amorphous SiO2 with 4.1 OH per nm², etch step (*O)3Si(OH) + HF(g) → (*O)3SiF + H2O(g) (HF replacing OH), at a site where one Si atom starts bonded to O at 1.59, O at 1.61, O at 1.64, O at 1.65 Å, 1.45 nm² cell
functional: r2SCAN+rVV10
remark: one patch of a glass that a learned potential made; one site of one small amorphous model; the surface is metastable, as it has a lower form
Si-F distance at the transition state (a bond that the reaction forms): 1.97 Å
O-H distance at the transition state (a bond that the reaction forms): 1.14 Å
F-H distance at the transition state (a bond that the reaction breaks): 1.24 Å
Si-O distance at the transition state (a bond that the reaction breaks): 1.73 Å
lower bound on the transition state's imaginary frequency: 608 cm-1